Relaxed structures from a DFT study of the gas-phase protolysis MoOCl3 + CH3CH(CH3)OH → MoO(CH3CH(CH3)O)Cl2 + HCl

They can include metastable forms and fragments. Learned potentials proposed many of the starting structures.

A free molecule (3 C, 2 Cl, 7 H, 1 Mo and 2 O atoms, doublet), relaxed in ωB97X-D3(BJ):
15
pbc="F F F"
Mo -0.378 0.542 2.165
C -0.437 0.78 -1.617
H -1.418 1.27 -1.706
H 0.286 1.506 -1.211
H -0.104 0.481 -2.622
C -0.526 -0.439 -0.713
H -1.275 -1.146 -1.107
C 0.804 -1.15 -0.517
H 1.564 -0.458 -0.116
H 0.7 -1.998 0.175
H 1.171 -1.532 -1.481
O -1.061 -0.01 0.56
Cl 1.303 2.01 1.761
Cl 0.806 -1.092 3.204
O -1.435 1.237 3.225

The reactants' complex (3 C, 3 Cl, 8 H, 1 Mo and 2 O atoms, doublet), relaxed in ωB97X-D3(BJ):
17
pbc="F F F"
Mo 0.021 1.755 1.721
Cl -0.431 3.248 3.377
Cl 1.201 0.414 3.196
Cl -2.138 1.898 0.946
O 1.038 2.568 0.734
C -0.804 -1.858 -0.806
H -1.093 -2.073 -1.846
H -0.02 -2.578 -0.519
H -1.682 -2.009 -0.161
C -0.299 -0.431 -0.698
H -1.106 0.276 -0.932
C 0.933 -0.133 -1.534
H 1.27 0.903 -1.385
H 0.7 -0.27 -2.601
H 1.76 -0.816 -1.277
O -0.011 -0.149 0.711
H 0.662 -0.745 1.076
